Calculated properties

At the DFT-PBEsol level, a monoclinic NiPdSi$_{2}$(001) slab (P2$_{1}$/m) (17.8 Å film) (remark: doubtful: it includes the strain energy of another functional's geometry) shows a surface energy γ of 2.0 J/m².
At the DFT-PBE level, the (110) surface of TaMoCo2 (Pmmm) (6.5 Å film) (remark: doubtful: it includes the strain energy of another functional's geometry) shows a surface energy γ of 2.7 J/m².
At the PET-OMat-S (machine-learned potential) level, a beta-tin(IV) nitride(0001) slab (P6$_{3}$/m) (8.7 Å film) shows a surface energy γ of 1.5 J/m².
According to DFT-PBEsol, the (11-20) surface of SiC (R-3m) (9.2 Å film) (remark: doubtful: it includes the strain energy of another functional's geometry) has a surface energy γ of 2.6 J/m². In the lab, SiC (hexagonal, P63mc) shows a mean surface energy of 3 J/m².
According to PET-OMAD-S (machine-learned potential), a cubic lanthanum hexaboride(111) slab (Pm-3m) (7.2 Å film) has a surface energy γ of 1.6 J/m².
At the DFT-PBEsol level, a monoclinic Al$_{3}$PAsSb(010) slab (Cm) (6.1 Å film) shows a surface energy γ of 0.8 J/m².
According to RPBE, a rhombohedral digallium tritelluride(11-20) slab (R-3m) (8.1 Å film) (remark: doubtful: it includes the strain energy of another functional's geometry) has a surface energy γ of -0.2 J/m².
According to DFT (LDA), a zinc blende aluminum nitride(110) slab (7.8 Å film) (remark: doubtful: it includes the strain energy of another functional's geometry) has a surface energy γ of 2.6 J/m².
According to DFT (r2SCAN), the (0001) surface plane of geikielite (magnesium metatitanate) (9.2 Å film) has a surface energy γ of 1.2 J/m².
According to PET-OMAD-S (machine-learned potential), a monoclinic ordered Cd$_{0.6}$Zn$_{0.4}$S$_{0.4}$Se$_{0.6}$(010) slab (Cm) (6.2 Å film) has a surface energy γ of 0.4 J/m².
According to TPSS, a monoclinic sodium antimonite(001) slab (C2/c) (8.7 Å film) (remark: doubtful: it includes the strain energy of another functional's geometry) has a surface energy γ of 0.4 J/m².
At the DFT-PBEsol level, a tetragonal LiSbTe$_{2}$(100) slab (P-42$_{1}$m) (7.3 Å film) shows a surface energy γ of 0.3 J/m².
According to DFT-PBE, an A-type yttria(11-20) slab (11.0 Å film) has a surface energy γ of 1.4 J/m². In experiments on Y2O3 (cubic, Ia-3), the mean surface energy is 1.66 J/m² (surface enthalpy).
According to PET-MAD-S 1.6 (machine-learned potential), a cubic KCsSiF$_{6}$(110) slab (F-43m) (6.1 Å film) has a surface energy γ of 0.2 J/m².
At the r2SCAN+rVV10 level, an anti-NiAs-type niobium mononitride(10-10) slab (12.9 Å film) shows a surface energy γ of 2.8 J/m².
At the PET-OMat-S (machine-learned potential) level, a trigonal MoHfC(11-20) slab (P3m1) (4.7 Å film) shows a surface energy γ of 2.6 J/m².
At the DFT-PBE level, a monoclinic AlInO$_{3}$(100) slab (C2/m) (6.4 Å film) shows a surface energy γ of 0.4 J/m².
At the DFT (r2SCAN) level, a monoclinic ordered Hf$_{0.5}$Ti$_{0.5}$O$_{2}$(010) slab (P2/c) (11.2 Å film) shows a surface energy γ of 1.1 J/m².
According to MACE-MPA-0 (machine-learned potential), the (001) surface of HfGeO4 (I41/a) (5.3 Å film) has a surface energy γ of 0.9 J/m².
At the DFT-PBE level, a tetragonal GaMgN(100) slab (P4/nmm) (7.9 Å film) (remark: doubtful: it includes the strain energy of another functional's geometry) shows a surface energy γ of 1.3 J/m².
At the DFT (LDA) level, the (100) surface of Mg4ZnO5 (C2/m) (8.6 Å film) (remark: doubtful: it includes the strain energy of another functional's geometry) shows a surface energy γ of 3.4 J/m².
At the DFT-PBE level, the (110) surface of bcc Fe (Im-3m) (16.0 Å film) shows a surface energy γ of 2.5 J/m². As measured, Fe (Im-3m) has a mean surface energy of 2 J/m² (rounded value).
At the DFT-PBE level, a trigonal GaInNAs(11-20) slab (P3m1) (7.5 Å film) (remark: doubtful: it includes the strain energy of another functional's geometry) shows a surface energy γ of 0.4 J/m².
At the MACE-MPA-0 (machine-learned potential) level, the (110) surface of CdO (Fm-3m) (8.3 Å film) shows a surface energy γ of 1.1 J/m². When CdO (Fm-3m) is measured, the mean surface energy is 0.5 J/m² (rough surface enthalpy from heat of dissolution of powder, heat of solution calorimetry).